Computed values

[DD-PBE0 on HSE06 geometries] monoclinic HfO2, Y_Hf center, spin-1 center in the +1 charge state, symmetry close to C1 (remark: a lower, rearranged state exists): spin population summed over all Hf atoms = -0.07 electrons, spin population summed over all O atoms = 2.07 electrons, spin population summed over all Y atoms = 0.00 electrons
[DFT (PBEsol)] (0001)-oriented α-Al2O3 with a hydroxylated surface (15.3 bridging OH sites/nm²), band of the Hf-O stretch of O bonded to C and Hf (one mode per cell) at the reacting site after the step O-H* + Hf(MeCp)2Me(OMe) → O-Hf(MeCp)2(OMe)* + CH4, simulation cell of 1.4 nm² (remark: such values missed their lab check in r2SCAN+rVV10; the product may have lower forms; less sure, as it couples to atoms that were held): harmonic vibrational frequency = 407 1/cm
[HSE06+D3(BJ)//r2SCAN+rVV10] adsorbed Co6 cluster on the basal plane of monolayer 1T-PtSe2, putative global minimum, unreacted with the surface (remark: the same calculation in r2SCAN+rVV10 missed its lab check; a larger cell may hold a lower, longer shape; rests on an intact structure that is metastable against reacting with the surface; the program warned about an electronic state; the flat form isn't level): average adatom–adatom binding energy per atom of the cluster, isolated-adatom reference (positive = attractive) = 0.60 eV, energy released per atom on forming the adsorbed cluster from free gas-phase atoms (positive if exothermic) = 2.27 eV, reaction energy for dissociation into adsorbed fragments of 4 and 2 atoms = 1.76 eV
[ωB97M-V//ωB97X-D3(BJ)] electron-attachment-induced fragmentation of vapor-phase ZrHCl into ZrH⁻ and neutral Cl (remark: not checked against measurements): thermochemical threshold Eth(0 K) = 4.51 eV